First-principles data

compound	symmetry	system	functional	remark	γ_surf [J/m^2]	experiment
BaAlSi	P-6m2	(11-20) surface, 4.3 Å film	SCAN	doubtful: it includes the strain energy of another functional's geometry	0.86	-
WMoSi4	P4/mmm	(110) surface, 4.5 Å film	DFT (PBEsol)	-	2.43	-
orthorhombic GeSnO4	Cmmm, no. 65	(100) slab, t_film = 13.1 Å	rigid-ion Morse (force field)	-	2.10	-
zinc-blende GaBi	F-43m	(110) surface, 11.2 Å film	PET-OMat-S (machine-learned potential)	-	0.31	-
orthorhombic lithium tantalum niobium oxide (Li2TaNbO6)	Amm2, no. 38	(010) slab, t_film = 9.8 Å	MACE-MPA-0 (machine-learned potential)	-	0.31	-
orthorhombic Ta2VCN2	Amm2, no. 38	(010) slab, t_film = 4.5 Å	DFT (LDA)	-	3.84	-
VSb2	I4/mcm	(101) surface, 4.2 Å film	PET-OMat-S (machine-learned potential)	-	0.75	-
monoclinic scandium aluminum nitride (Sc3AlN4)	C2/m, no. 12	(010) slab, t_film = 7.8 Å	DFT (r2SCAN)	-	2.89	-
trigonal tantalum tungsten nitride (TaWN2)	P3m1, no. 156	(11-20) slab, t_film = 6.1 Å	DFT (PBEsol)	doubtful: the cells may differ in a second way, such as a distortion that only some of them made, so their differences needn't come from the stated change	1.47	-
rhombohedral hafnium nitride (Hf4N3)	R3m, no. 160	(11-20) slab, t_film = 8.0 Å	DFT (r2SCAN)	doubtful: it includes the strain energy of another functional's geometry	2.53	-
orthorhombic barium palladium oxide (Ba2PdO3)	Immm, no. 71	(010) slab, t_film = 4.1 Å	r2SCAN+rVV10	doubtful: it includes the strain energy of another functional's geometry	0.96	-
rhombohedral Al5P2As3	R3m, no. 160	(11-20) slab, t_film = 6.0 Å	AM05	doubtful: it includes the strain energy of another functional's geometry	0.88	-
B2NP	R3m	(11-20) surface, 10.2 Å film	DFT (PBEsol)	doubtful: it includes the strain energy of another functional's geometry	0.62	-
wurtzite GaAs	P63mc	(11-20) surface, 10.0 Å film	DFT (PBEsol)	-	0.61	GaAs (zinc-blende, F-43m): surface energy 0.86 J/m² ((110) face)
rhombohedral MgAl7 intermetallic	R-3m, no. 166	(11-20) slab, t_film = 4.3 Å	PET-MAD-S 1.6 (machine-learned potential)	-	0.97	-
orthorhombic indium gallium aluminum arsenide (InGa2Al2As5)	Imm2, no. 44	(010) slab, t_film = 6.1 Å	DFT (LDA)	-	0.85	-